Computed values

## an O vacancy near the interface of amorphous SiO2 on β-Ga2O3(-201), 1.0 Å into the β-Ga2O3 from interface 1, total charge 0, reaction: the O vacancy + H2 → 2 H on its cations
r²SCAN results
remark: one path at one site in one model; not checked against measurements
E_TS − E_IS: 1.75 eV
reverse barrier: 1.93 eV
ΔE_rxn: -0.19 eV

## AlZr [Cmcm, No. 63], stoichiometric crystal
RPBE + transition-state theory with r2SCAN vibrations results
remark: the same calculation in r2SCAN missed its lab check on diffusion in compounds; a lower path may exist
local Arrhenius slope at 300 °C, as an activation energy, of the net-transport (not tracer) diffusivity of Zr in the a direction: 4.20 eV
log10 of the mass-transport (non-tracer) diffusion coefficient of Zr along the a axis in cm²/s at 100 °C: -57.4
log10 of the mass-transport (non-tracer) diffusion coefficient of Zr along the a axis in cm²/s at 300 °C: -37.7
log10 of the mass-transport (non-tracer) diffusion coefficient of Zr along the a axis in cm²/s at 400 °C: -32.2

## cluster of 4 In atoms on Mo(110), lowest form found, unreacted with the surface
RPBE results
remark: the same calculation in r2SCAN+rVV10 missed its lab check; a larger cell may hold a lower, longer shape
binding energy per atom relative to isolated adatoms (positive = bound): 0.13 eV
binding energy of one atom to the rest of the adsorbed cluster, relative to an isolated adatom (positive if bound): 0.22 eV
average binding energy per atom of the supported cluster, free-atom reference (positive = bound): 2.70 eV
energy required to break up into separate 2- and 2-atom clusters on the surface: 0.21 eV

## substrate-free ZrO2 film with a thickness of 8 cation layers, cut parallel to the (011) plane of the polar Pca21 crystal, polar axis c, 1×2 cell, with 3 × (F⁻ added on the positive face and O replaced by F on the negative face) per 76 Å² cell
r2SCAN+rVV10 results
remark: not checked against measurements; it may have no barrier to the lower form; only metastable
vacuum level difference between the polar faces (positive minus negative): 0.42 eV

## Pca2₁ ZrO2 with 3.12% Ba on cation sites, compensated by vacancies on 1.56% of O sites, (001) film at -2% biaxial strain, one quasi-random Zr31BaO63 cell, uniform polarization reversal with the polar and spacer layers swapping roles
r2SCAN+rVV10 results
remark: this method missed its lab check; real films switch at far lower fields
intrinsic coercive field from the maximum slope of the switching path, forward: 11.1 MV/cm
intrinsic coercive field from the maximum slope of the switching path, backward: 8.1 MV/cm

## β-silicon nitride, phosphorus at the silicon position
HSE results
remark: this method missed its lab check
upper limit of the stable charge-state range: 1 e
lower end of the stable charge-state range: -3 e

## wurtzite Zn0.67Mg0.33O with uncompensated vacancies on 4.17% of the O sites, stress-free, one quasi-random Zn32Mg16O46 cell
r2SCAN+rVV10 results
mean Zn charge state from Bader partitioning, positive for electron loss: 1.19 e
mean Mg charge state from Bader partitioning, positive for electron loss: 1.73 e
mean O charge state from Bader partitioning, positive for electron loss: -1.43 e

## clean (100)-oriented TiN surface, bis(tert-butylimido)bis(dimethylamido)molybdenum adsorbed on a full inhibitor layer of acetylacetone (enol) (bound by Hacac → C5H7O2* + ½ H2; 3.4 per nm²), less one molecule per cell,, 1.78 nm² cell
transition-state theory on optB88-vdW//r2SCAN+rVV10 results
remark: not checked against measurements; with estimated vibrations
activation energy for molecular desorption from the Arrhenius equation at 250 °C: 0.89 eV
log10 k_des (k_des in s⁻¹) for desorption of the intact molecule at 150 °C: 9.1
log10 k_des (k_des in s⁻¹) for desorption of the intact molecule at 250 °C: 11.2
log10 k_des (k_des in s⁻¹) for desorption of the intact molecule at 350 °C: 12.5

## aqueous conversion of [Ru(C2H7NO)2(H2O)2]³⁺ (octahedral, doublet, ligand bound by 2 alcohol OH and 2 amine N, protonated at coordinated alcohol O ×2) to [Ru(C2H7NO)2(H2O)3]³⁺ (octahedral, doublet, ligand bound by 1 alcohol OH and 2 amine N, protonated at alcohol O and coordinated alcohol O), balanced by liquid water; ligand, in any protonation state: ethanolamine
ωB97M-V/SMD//B3LYP-D4 with 12 explicit outer waters and a learned potential's vibrations results
remark: not checked against measurements; unsure by about 10 kJ/mol; a structure keeps a stray imaginary mode
standard Gibbs free energy change at 25 °C: 37.0 kJ mol⁻¹

## CH3NHCH* dissociation to CH3NHC* + H* at the (111) surface of iridium
harmonic transition-state theory on r2SCAN+rVV10//rev-vdW-DF2 results
remark: the same calculation in rev-vdW-DF2 missed its lab check on barriers
log10 k_fwd (s⁻¹) at 200 °C: 7.2
log10 k_fwd (s⁻¹) at 300 °C: 8.3
log10 k_fwd (s⁻¹) at 400 °C: 9.1
300 °C reverse rate constant per site at unit coverages, log10(k/s⁻¹): 2.8

## bare Mo(110) versus amorphous Si3N4 with 4.3 NH2 and 4.3 NH per nm², initial uptake of bis(ethylbenzene)molybdenum after the inhibitor acetylacetone (enol) (100 Pa; a full layer wherever it stays), precursor at 10 Pa
transition-state theory on r2SCAN+rVV10 (no better than guessing on published processes) results
remark: this method missed its lab check on sticking probabilities; first steps on ideal surfaces, not a film's selectivity; one patch of a glass that a learned potential made; the slab has a lower form; this approach missed its lab check on selectivity; uptake on Mo(110) is rough; uptake on Si3N4 is rough
decadic logarithm of the uptake rate ratio r(Mo(110))/r(Si3N4) at 150 °C: -3.7
decadic logarithm of the uptake rate ratio r(Mo(110))/r(Si3N4) at 250 °C: -2.1
decadic logarithm of the uptake rate ratio r(Mo(110))/r(Si3N4) at 350 °C: -1.1

## HfO2 in space group Pca2₁ (No. 29), (001) film at -3% biaxial strain, uniform polarization reversal with oxygen crossing the cation planes, through Pbcm
r2SCAN+rVV10 results
remark: this method missed its lab check; real films switch at far lower fields
intrinsic coercive field from the maximum slope of the switching path, forward: 17.5 MV/cm
intrinsic coercive field from the maximum slope of the switching path, backward: 17.5 MV/cm